Compound  Space group  System  Functional  Calculated Eg [eV]
orthorhombic Ca3In3Sn2  Cmcm, no. 63  (110) facet, slab thickness = 8.7 Å  HSE06  0.00
tetragonal Nb3Mo2Co  P4/mmm, no. 123  -  HISS  0.00
Y2Ni3  Cmce  (110) surface, 8.8 Å film  HSE12s  0.00
trigonal SrMgIrO6  P312, no. 149  (11-20) facet, slab thickness = 10.4 Å  HSE06  1.09